First-principles data

According to harmonic transition-state theory on r2SCAN+rVV10//rev-vdW-DF2, the reaction Ir(EtCp)(cod)* → Ir(cyclo[CCH2CH2CHCHCH2CH2CH])(EtCp)* + H* on Ir(211) precovered with 7.7 CO per nm² (1.82 nm² cell, cod: 1,5-cyclooctadiene) (remark: the same calculation in rev-vdW-DF2 missed its lab check on clean surfaces' barriers; the barrier may be too high, as the path starts above the reactants' lowest state; may be too fast, as any rise to the separated fragments isn't counted) has a log10 of the forward rate constant in s⁻¹ at 200 °C of -4.0, a log10 of the forward rate constant in s⁻¹ at 300 °C of -1.1 and a log10 of the forward rate constant in s⁻¹ at 400 °C of 0.9.
According to PBEsol on r2SCAN geometries, Ir diffusing by the vacancy mechanism in NTi [Fm-3m] (substitutional on the N site, paired with V_N) (remark: not checked against measurements) has a solute–vacancy binding energy (positive = attractive) of 0.05 eV.
At the RPBE level, a lone Na ad-atom on W(110) (remark: the same calculation in r2SCAN+rVV10 missed its lab check on barriers) shows a hopping barrier along the easiest diffusion direction of 0.047 eV.
At the r2SCAN+rVV10 level, Ru(EtCp)2 adsorbed on θ-TaN(0001), with a full layer of NH in the places of the next N (not dissociated, surface concentration 1.12E14 cm-2) (remark: not checked against measurements; an idealized termination) shows an adsorption energy (negative if bound) of -1.05 eV.
At the r2SCAN-D4/SMD//B3LYP-D4 level, the aqueous cleavage of the Si-N bond of Si(NHSiH3)(NH2)2-NH2 (a cluster model of silicon nitride) by HF with HCl (3 further explicit waters, etchant at 1 mol/L, its parts already together, associative path) (remark: this method missed its lab check) shows a relative free energy of TS3 (2 H transfers, 25 °C, isolated reactants = 0) of -86.3 kJ mol⁻¹, a ΔG(INT5, adduct) at 25 °C relative to separated reactants of -90.4 kJ mol⁻¹, a ΔG(TS4) vs. separated reactants (Si-F formation, 25 °C) of -73.1 kJ mol⁻¹, a relative Gibbs energy of adduct IM6 at 25 °C (separated reactants = 0) of -152.5 kJ mol⁻¹, a relative Gibbs energy of transition state 5 (Si–N scission, 25 °C, separated reactants = 0) of -120.6 kJ mol⁻¹ and a Gibbs free energy change from the separated reactants to the product complex at 25 °C of -152.8 kJ mol⁻¹.
According to r2SCAN+rVV10, a shorted capacitor of wurtzite Al0.67Sc0.33N (0001) on Pt(111) and under Ti(0001) (8 cation planes thick, ordered alloy with zigzag chains of the rarer cation, fcc Pt and hcp Ti strained to fit the film, single domain, polarized away from the top interface, planes counted from the interface that the polarization points away from) (remark: not checked against measurements; an electrode reconstructed; an interface reacted) has an average Bader charge of the cations in cation plane 7 of 2.23 e and an average Bader charge of the cations in cation plane 8 of 2.18 e.
According to RPBE//r2SCAN+rVV10, the reaction NH2* + H2S → SH* + NH3 (surface group's replacement) on amorphous Si3N4 with 4.3 NH2 and 4.3 NH per nm² (1.16 nm² supercell) (remark: not checked against measurements; its edge-sharing tetrahedra may be unusually reactive; one patch of a glass that a learned potential made) has an energy of reaction ΔE_r (reactants and products both separated) of -0.08 eV.
According to binary-encounter-Bethe (BEB) theory on G0W0 levels//ωB97X-D3(BJ), gaseous SnCl2(OEt) (name: dichloro(ethoxo)tin) (remark: not checked against measurements) has a total electron impact ionisation cross-section at 70 eV of 18.1 Å², a total electron impact ionisation cross-section at 100 eV of 17.4 Å², a total electron impact ionisation cross-section at 200 eV of 13.6 Å², a total electron impact ionisation cross-section at 500 eV of 7.84 Å² and a total electron impact ionisation cross-section at 1000 eV of 4.72 Å².